| crystal | space group | case | expt. | functional | remark | vacuum work function [eV] |
|---|---|---|---|---|---|---|
| Ga₃InC₃ | P6̄m2 | (112̄0) slab, 8.6 Å thick film | - | WC | - | 4.26 |
| TiSe | Pnma | (100) surface, 6.4 Å film | - | RPBE | - | 4.55 |
| Si₃CSn₂ | Imm2 | (010) slab, 11.8 Å thick film | - | DFT (r2SCAN) | - | 4.42 |
| LiPdAgIn | F-43m | (110) surface, 6.8 Å film | - | DFT-PBE | - | 4.18 |
| CuAg | P4/nmm | (110) slab, 7.9 Å thick film | - | DFT-PBEsol | doubtful: the k-mesh, or the interpolation on it, may be too coarse | 4.55 |
| Ga₂Zr₃ | P4/mbm | (100) slab, 3.6 Å thick film | - | DFT (LDA) | - | 4.13 |
| ε-FeSi-type NiSi | - | (001) slab, 9.0 Å thick film | NiSi (Pnma): work function 4.82 eV | DFT-PBEsol | - | 4.80 |
| rutile VO₂ | P4₂/mnm | (100) slab, 6.9 Å thick film | VO2 (P21/c): work function 4.81 eV | DFT-PBE | - | 5.78 |